| compound | symmetry | system | theory | remark | result |
|---|---|---|---|---|---|
| gallium vanadate | P2/c, no. 13 | with the lattice vectors of GaTaO4 | PBEsol | - | median energy of the optical transitions 3.891 eV |
| AlGaPAs | Pmm2, no. 25 | - | r2SCAN | - | median energy of the optical transitions 4.758 eV |
| CaWO4 | I41/a | +4.5% shear strain between [110] and [001] | r2SCAN | - | median energy of the optical transitions 8.793 eV; energy relative to the unstrained cell 2.817 meV/atom; shear stress 1.512 GPa |
| Cu2BeGeS4 | I-4, no. 82 | (001) plane strained biaxially by -1.5%, remaining dimensions unchanged | r2SCAN | - | median energy of the optical transitions 5.630 eV; energy relative to the unstrained cell 5.399 meV/atom; mean in-plane stress, positive in tension -3.174 GPa |
| orthorhombic silicon disulfide | Ibam, no. 72 | -3% equibiaxial strain in (010) | RS-DDH | doubtful: the result may owe much to the strain of another method's geometry | median energy of the optical transitions 9.610 eV |
| strontium lead hafnium oxide SrPbHf2O6 | Pmma, no. 51 | ordered Pmma structure with 33% unlike-atom pairs | HSE06 | - | median energy of the optical transitions 8.540 eV |
| magnesium zinc mercury arsenide Mg4ZnHgAs4 | P3m1, no. 156 | uniaxial strain ∥ [0001]: -4.5%, transverse dimensions constant | r2SCAN | - | median energy of the optical transitions 3.710 eV; energy relative to the unstrained cell 15.63 meV/atom; uniaxial stress, positive in tension -5.482 GPa |
| silane | C2/c, no. 15 | - | r2SCAN0 | doubtful: the result may owe much to the strain of another method's geometry | median energy of the optical transitions 11.23 eV |